Calculations on the reaction O-H* + SiH3(NiPr2) → O-SiH2(NiPr2)* + H2 (SiH3(NiPr2) = (diisopropylamino)silane) on a-SiO2 with a surface OH coverage of 4.1 per nm² (1.45 nm² slab cell, gas phase at 10 Pa) with transition-state theory on rev-vdW-DF2//r²SCAN+rVV10 (remark: this method missed its lab check on sticking probabilities; one patch of a glass that a learned potential made; the adsorbed and transition states count from slightly different forms of the surface; the slab has a lower form; with estimated vibrations) yield a common logarithm of the forward reaction rate coefficient (per second, from the adsorbed state) at 250 °C of -2.9.
Calculations on the reaction O-[C6H11]* + HfCp(NMe2)3 → O-Hf(C5H5)(NMe2)2* + [C6H11]NMe2 (HfCp(NMe2)3 = (cyclopentadienyl)tris(dimethylamido)hafnium) at a full inhibitor layer of 3-hexyne (bound by hexyne + H* → C6H11*; 2.5 per nm²) on a-HfO2 with a surface OH coverage of 6.7 per nm² (1.19 nm² slab cell, gas phase at 10 Pa) with transition-state theory on rev-vdW-DF2//r²SCAN+rVV10 (remark: not checked against measurements; a higher saddle may lie on the way; an unconfirmed saddle; one patch of a glass that a learned potential made; with estimated vibrations) yield a common logarithm of the forward reaction rate coefficient (per second, from the adsorbed state) at 250 °C of -15.7.
With transition-state theory on optB88-vdW//r²SCAN+rVV10, we obtain for the reaction PhSH → SPh* + H* (by S-H scission, opening one of the surface's Si-N bonds; PhSH = benzenethiol) on amorphous Si3N4 with 4.3 NH2 and 4.3 NH per nm² (1.16 nm² cell, gas at 10 Pa) (remark: r2SCAN+rVV10 missed its lab check on sticking probabilities; a lower path may exist; its edge-sharing tetrahedra may be unusually reactive; one patch of a glass that a learned potential made; the slab has a lower form; with estimated vibrations) a common logarithm of the forward reaction rate coefficient (per second, from the adsorbed state) at 250 °C of 4.4.
Calculations on the reaction [C2F3O2]* + Ru(tmm)(CO)3 → [C2F3O2]Ru(tmm)(CO)2* + CO (Ru(tmm)(CO)3 = tricarbonyl(trimethylenemethane)ruthenium) at a full inhibitor layer of CF3COOH (bound by CF3COOH → C2O2F3* + ½ H2; 6.3 per nm²), less one molecule per cell, on bare ruthenium(0001) (1.57 nm² slab cell, gas phase at 10 Pa) with transition-state theory on rev-vdW-DF2//r²SCAN+rVV10 (remark: not checked against measurements; a higher saddle may lie on the way; an unconfirmed saddle; with estimated vibrations) yield a common logarithm of the forward reaction rate coefficient (per second, from the adsorbed state) at 250 °C of -13.9.
Calculations on the reaction MoCl5 → MoCl4* + Cl* at a full inhibitor layer of CF3C2H4SH (bound by CF3C2H4SH + OH* → C3H4SF3* + H2O; 2.7 per nm²) on a-Al2O3 with a surface OH coverage of 7.2 per nm² (1.11 nm² slab cell, gas phase at 10 Pa) with transition-state theory on rev-vdW-DF2//r²SCAN+rVV10 (remark: not checked against measurements; from a constrained structure, not a true saddle; one patch of a glass that a learned potential made; the slab has a lower form; with estimated vibrations) yield a common logarithm of the forward reaction rate coefficient (per second, from the adsorbed state) at 400 °C of 1.4.
Calculations on the reaction BuNH2 → C4H10N* + H* (by N-H scission; BuNH2 = butylamine) on bare tungsten(110) (1.13 nm² slab cell, gas phase at 10 Pa) with transition-state theory on optB88-vdW//r²SCAN+rVV10 (remark: r2SCAN+rVV10 missed its lab check on sticking probabilities; with estimated vibrations) yield a common logarithm of the forward reaction rate coefficient (per second, from the adsorbed state) at 250 °C of 4.6.